Calculated properties

1. ordered NbAs₀.₅P₀.₅ in Imm2, -2.25% isotropic strain within the (001) plane: PET-OMAD-S (machine-learned potential) energy relative to the unstrained cell 15.18 meV/atom, mean in-plane stress, positive in tension -6.642 GPa
2. ordered AlSb₀.₂₅P₀.₂₅As₀.₅ in Pm, -2% isotropic strain within the (001) plane: GFN1-xTB (tight binding) energy relative to the unstrained cell 7.184 meV/atom, mean in-plane stress, positive in tension -2.681 GPa
3. ScGe2BiSe5 in P3m1, +2% biaxial strain in the (0001) plane, other dimensions held: rev-vdW-DF2 energy relative to the unstrained cell 5.259 meV/atom, mean in-plane stress, positive in tension 1.694 GPa
4. PtZrSSe₃, 2D sheet, biaxial in-plane strain ε = -1.5%: PBEsol energy relative to the unstrained cell 4.819 meV/atom, mean in-plane stress, positive in tension -1.387 N/m
5. Pb₂TiTaO₆ in P4/mmm, uniaxially strained by -0.8% along [110]: MACE-MPA-0 (machine-learned potential) energy relative to the unstrained cell 0.494 meV/atom, uniaxial stress, positive in tension -1.502 GPa
6. IrCo₃ in Cmmm, +1.5% isotropic strain within the (001) plane: SevenNet-l3i5 (machine-learned potential) energy relative to the unstrained cell 7.722 meV/atom, mean in-plane stress, positive in tension 6.867 GPa
7. rhombohedral Sb in R-3m, +2.25% shear strain between [0001] and [1-100]: LDA energy relative to the unstrained cell 1.942 meV/atom, shear stress 0.930 GPa
8. SnSb₂Te₄ in R3̄m, +1.6% isotropic strain within the (0001) plane: rev-vdW-DF2 energy relative to the unstrained cell 3.231 meV/atom, mean in-plane stress, positive in tension 0.980 GPa
9. wurtzite indium phosphide, uniaxially strained by -1.6% along [11̄00]: SevenNet-l3i5 (machine-learned potential) energy relative to the unstrained cell 2.033 meV/atom, uniaxial stress, positive in tension -1.539 GPa
10. wurtzite aluminum nitride in P6₃mc, uniaxially strained by -0.75% along [112̄0]: MEAM (force field) energy relative to the unstrained cell 0.356 meV/atom, uniaxial stress, positive in tension -1.487 GPa
11. ordered ZnGa₀.₅Al₁.₅O₄ in Cm, -1.5% isotropic strain within the (010) plane: LDA energy relative to the unstrained cell 4.437 meV/atom, mean in-plane stress, positive in tension -4.568 GPa
12. ZrPtS₄ in C2/m, -0.75% isotropic strain within the (100) plane: PBE+D3(BJ) energy relative to the unstrained cell 1.057 meV/atom, mean in-plane stress, positive in tension -1.064 GPa